1. amorphous MoO3 with 4.1 × 10¹⁴ OH/cm² (model of Mo native oxide), reaction C6H11O* + H2O → C6H12O + OH* at a full inhibitor layer of 3-hexyne (bound by hexyne + H* → C6H11*; 2.7 per nm²), 1.46 nm² cell: optB88-vdW//r²SCAN+rVV10 (remark: r2SCAN+rVV10 missed its lab check on layers' densities and losses; one patch of a glass that a learned potential made; the reference surface relaxed to a lower form) ΔE_r for forming the adsorbed products from the non-interacting reactants -0.11 eV, overall energy change of reaction from isolated reactants to isolated products 0.78 eV, reaction energy for desorption of the gaseous product 0.89 eV
2. clean W(110) surface, reaction [C4H9S]* + MoCp2H2 → H* + [C4H9S]MoH(C5H5)2 (MoCp2H2 = bis(cyclopentadienyl)dihydridomolybdenum) at a full inhibitor layer of butanethiol (bound by BuSH → C4H9S* + ½ H2; 6.1 per nm²), less one molecule per cell,, 1.48 nm² cell, gas at 10 Pa: transition-state theory on rev-vdW-DF2//r²SCAN+rVV10 (remark: not checked against measurements; from a constrained structure, not a true saddle; other bonds change too; the reference layer relaxed to a lower form; the top may be a constrained point on the way into the layer; with estimated vibrations) log10 of the site-normalised net rate (s⁻¹) at 150 °C, parallel reactions not considered -34.7, log10 of the site-normalised net rate (s⁻¹) at 250 °C, parallel reactions not considered -28.3, log10 of the site-normalised net rate (s⁻¹) at 350 °C, parallel reactions not considered -23.8
3. monoclinic HfO2(-111) hydroxylated to 2.3 OH/nm² at terminal sites and 2.3 OH/nm² at bridging sites, reaction [C6H6N]* + HfCl4 → Cl* + [C6H6N]HfCl3 at a full inhibitor layer of aniline (bound by aniline + OH* → C6H6N* + H2O; 4.6 per nm²), less one molecule per cell,, 1.31 nm² cell, gas at 10 Pa: transition-state theory on optB88-vdW//r²SCAN+rVV10 (remark: not checked against measurements; from a constrained structure, not a true saddle; the top may be a constrained point on the way into the layer; with estimated vibrations) Arrhenius activation energy of the reaction from the adsorbed state at 250 °C 0.62 eV, decadic logarithm of the rate coefficient in s⁻¹ for reaction out of the adsorbed state at 250 °C 7.1, base-10 logarithm of the reverse rate coefficient in s⁻¹ at 250 °C 9.4, log10 of the fraction of impinging molecules that react at 250 °C -4.9
4. hydroxylated monoclinic ZrO2(-111), with 4.5 bridging OH per nm², carrying the product of O-H* + Ru(EtCp)(dmpd) → O-Ru(EtCp)* + Hdmpd, reaction Ru(EtCp)* + H2 → RuH* + EtCpH, 1.33 nm² cell: r²SCAN+rVV10 (remark: not checked against measurements; a barrierless path may exist; from a constrained structure, not a true saddle) E_TS relative to the separated reactants 0.10 eV
5. hydroxylated (0001) surface of wurtzite ZnO with 5.6 bridging OH groups per nm², reaction Ru(dmbd)(CO)3 → RuC9H10O3* (in which the surface's O-H bond parts; Ru(dmbd)(CO)3 = tricarbonyl(2,3-dimethylbutadiene)ruthenium), 1.08 nm² cell: optB88-vdW//r²SCAN+rVV10 (remark: r2SCAN+rVV10 missed its lab check on barriers; the polar slab has an unscreened field) E_TS relative to the separated reactants -0.29 eV
6. clean NiSi(010) (Pnma setting, b the shortest axis), reaction MoCl5 → MoCl4* + Cl* at a full inhibitor layer of butanethiol (bound by BuSH → C4H9S* + H*; 4.4 per nm²), 1.13 nm² cell: r²SCAN+rVV10 (remark: the slab has a lower form) atoms-in-molecules (AIM) charge of the reacting Mo atom at the transition state 1.68 e, atoms-in-molecules (AIM) charge of the reacting Cl atom at the transition state -0.62 e
7. fluorine-functionalized amorphous Al2O3 at a coverage of 7.2 F/nm², reaction Hf(OtBu)4 → Hf(OtBu)3* + OtBu* (Hf(OtBu)4 = tetrakis(tert-butoxo)hafnium), 2.22 nm² cell: r²SCAN+rVV10 (remark: this method missed its lab check on barriers; a higher saddle may lie on the way; an unconfirmed saddle; includes a rearrangement of the surface; one patch of a glass that a learned potential made; the slab has a lower form) transition-state energy relative to the adsorbed state 0.25 eV
8. clean Mo(110) surface, reaction MoF6 → MoF5* + F* at a full inhibitor layer of butanal (bound by butanal → C4H7O* + ½ H2; 5.9 per nm²), less one molecule per cell,, 1.54 nm² cell: r²SCAN+rVV10 (remark: not checked against measurements; other bonds change too; the inhibitors move aside, over an unknown barrier; the top may be a constrained point on the way into the layer) E_TS relative to the separated reactants -1.29 eV, shift of the transition-state energy by the inhibitor, inhibited less uninhibited surface, each at its best site 2.09 eV
9. α-cristobalite SiO2(101) with 4.9 NH2 per nm², Mo(CO)6 adsorbed, 1.63 nm² cell: r²SCAN+rVV10 (remark: the slab has a lower form; the surface is metastable, as it has a lower form) nearest-neighbour distance from the molecule's O to surface H 2.61 Å, net charge of the adsorbed molecule by Bader charge analysis -0.04 e
10. hydroxyl-covered hexagonal La2O3(0001) (OH coverage 10.0 nm⁻²), reaction C6H6N* + H* → aniline at a full inhibitor layer of aniline (bound by aniline + OH* → C6H6N* + H2O; 3.3 per nm²), 1.20 nm² cell: r²SCAN+rVV10 (remark: the slab has a lower form; the surface has many forms, and lower ones may exist) atoms-in-molecules (AIM) charge of the reacting O atom at the transition state -1.34 e, atoms-in-molecules (AIM) charge of the reacting H atom at the transition state 0.51 e, atoms-in-molecules (AIM) charge of the reacting N atom at the transition state -1.27 e, atoms-in-molecules (AIM) charge of the reacting C atom at the transition state -0.08 e
11. amorphous Si3N4 with 4.3 NH2 and 4.3 NH per nm², carrying the product of N-H* + CoCp2 → N-Co(C5H5)* + CpH, reaction Co(C5H5)* + H2 → CoH* + CpH, 1.16 nm² cell: HSE06-D3(BJ)//r²SCAN+rVV10 (remark: not checked against measurements; its edge-sharing tetrahedra may be unusually reactive; one patch of a glass that a learned potential made; the precursor's own reaction is doubtful; the reference surface relaxed to a lower form; the slab has a lower form) E_TS relative to the separated reactants 0.58 eV, ΔE_r for forming the adsorbed products from the non-interacting reactants 0.42 eV, overall energy change of reaction from isolated reactants to isolated products 1.26 eV, reaction energy from the separated reactants to the separated products, with the surface annealed 0.67 eV, reaction energy for desorption of the gaseous product 0.84 eV
12. clean Ru(0001) surface, H2O adsorbed on a full inhibitor layer of isopropanol (bound by iPrOH → C3H7O* + ½ H2; 3.8 per nm²), 1.57 nm² cell, gas at 10 Pa: transition-state theory on rev-vdW-DF2//r²SCAN+rVV10 (remark: r2SCAN+rVV10 missed its lab check on layers' densities and losses; includes a rearrangement of the surface) log10 θ_mol,eq (fractional, non-reactive) at 250 °C -7.9
13. TiN(111) capped by 1 ML O in the next-layer N positions, with one in three O bearing H, reaction O-[C6H11]* + Ru(EtCp)2 → O-Ru(EtCp)* + [C6H11]EtCp (Ru(EtCp)2 = bis(ethylcyclopentadienyl)ruthenium) at a full inhibitor layer of 3-hexyne (bound by hexyne + H* → C6H11*; 3.1 per nm²), 1.62 nm² cell, gas at 10 Pa: transition-state theory on rev-vdW-DF2//r²SCAN+rVV10 (remark: not checked against measurements; from a constrained structure, not a true saddle; other bonds change too; with estimated vibrations) decadic logarithm of the rate coefficient in s⁻¹ for reaction out of the adsorbed state at 250 °C -54.5
14. amorphous Ta2O5 with 4.7 OH per nm², carrying the product of O-H* + Ru(cymene)(chd) → O-Ru(cymene)(chd·H)*, H2 adsorbed, 1.27 nm² cell: transition-state theory on HSE06-D3(BJ)//r²SCAN+rVV10 (remark: not checked against measurements; one patch of a glass that a learned potential made; the slab has a lower form) k_B T² d ln k_des/dT for molecular desorption at 250 °C 0.06 eV, log10 of the first-order rate constant for molecular desorption in s⁻¹ at 150 °C 12.7, log10 of the first-order rate constant for molecular desorption in s⁻¹ at 250 °C 12.9, log10 of the first-order rate constant for molecular desorption in s⁻¹ at 350 °C 12.9, log10 of the first-order rate constant for molecular desorption in s⁻¹ at 450 °C 13.0
15. bare Cu(111), reaction [C5H7O2]* + HfCp(OMe)3 → OMe* + [C5H7O2]Hf(C5H5)(OMe)2* (HfCp(OMe)3 = (cyclopentadienyl)trimethoxohafnium) at a full inhibitor layer of acetylacetone (enol) (bound by Hacac → C5H7O2* + ½ H2; 2.7 per nm²), 1.48 nm² cell: optB88-vdW//r²SCAN+rVV10 (remark: not checked against measurements; a product has no bond to the surface, and might desorb) ΔE_r for forming the adsorbed products from the non-interacting reactants -1.07 eV
16. Si(100)-(2×1):Cl with one Cl per dimer atom, reaction MoCl5 → MoCl4* + Cl* (opening one of the surface's Si-Si bonds), 1.18 nm² cell: r²SCAN+rVV10 (remark: not checked against measurements; the path runs on past a lower product) ΔE_r for forming the adsorbed products from the non-interacting reactants 0.84 eV
17. bare cubic TaN(100), distorted, reaction Ru(chd)(CO)3 → C9H7O3Ru* + H* (by C-H scission, on the surface's metal atoms; Ru(chd)(CO)3 = tricarbonyl(1,3-cyclohexadiene)ruthenium), 1.54 nm² cell: rev-vdW-DF2//r²SCAN+rVV10 (remark: r2SCAN+rVV10 missed its lab check on barriers; a structure isn't fully relaxed; its electronic state is in doubt; other bonds change too; the ideal slab's distortion is peculiar to this cell) transition-state energy relative to the adsorbed state 1.29 eV, E_TS relative to the separated reactants -1.44 eV
18. bare WC(0001), ending in W versus amorphous Si3N4 with 4.3 NH2 and 4.3 NH per nm², initial uptake of MoF6 with no inhibitor, precursor at 10 Pa: transition-state theory on rev-vdW-DF2//r²SCAN+rVV10 (no better than guessing on published processes) (remark: this method missed its lab check on sticking probabilities; first steps on ideal surfaces, not a film's selectivity; one patch of a glass that a learned potential made; the slab has a lower form; this approach missed its lab check on selectivity; uptake on WC(0001) may be too high) log10 of the uptake rate on WC(0001) over that on Si3N4 at 250 °C 2.2, log10 of the uptake rate on WC(0001) over that on Si3N4 at 400 °C 2.9, log10 of the uptake rate on WC(0001) over that on Si3N4 at 550 °C 3.3
19. wurtzite-structure (B4) CoO(0001) with 5.7 bridging OH per nm², standing in for the native oxide of cobalt, reaction O-[C6H11]* + Ru(EtCp)2 → O-Ru(EtCp)* + [C6H11]EtCp (Ru(EtCp)2 = bis(ethylcyclopentadienyl)ruthenium) at a full inhibitor layer of 3-hexyne (bound by hexyne + H* → C6H11*; 2.8 per nm²), 1.40 nm² cell, gas at 10 Pa: transition-state theory on optB88-vdW//r²SCAN+rVV10 (remark: not checked against measurements; from a constrained structure, not a true saddle; this method nearly closes the oxide's gap; with estimated vibrations) decadic logarithm of the rate coefficient in s⁻¹ for reaction out of the adsorbed state at 250 °C -47.3